Simulation summary

LDA run on lithium hexafluoroplumbate (P-31m) finished: calculated smallest direct gap = 2.937 eV
PBEsol run on Al3InP2Sb2 (P3m1), +1.5% uniaxial strain along [1-100], other dimensions held (remark: doubtful: the gap is so narrow that the bands may be crossed or inverted) finished: calculated smallest direct gap = 0.037 eV
HSE06 run on Cl2HgS2Sb2 (C2/m), on the lattice of HgSb2Se2Cl2 finished: calculated smallest direct gap = 1.821 eV
HSE06 run on AlN3Sc2 (P-3m1), +0.8% biaxial strain in the (0001) plane finished: calculated smallest direct gap = 3.018 eV